Simulation summary

[AsO$_2$(H$_3$SiO$_4$)(OH)]− in water, tetrahedral, singlet, ligand bound by 1 O, protonated at O ×3; ligand, in any protonation state: silicate
functional: B3LYP-D4/C-PCM with no outer waters
bond length between As and the ligand O atom: 1.787 angstrom
shortest bond length from As to oxo: 1.648 Å
longest bond length from As to oxo: 1.668 Å
As–O distance to the hydroxido ligand: 1.773 angstrom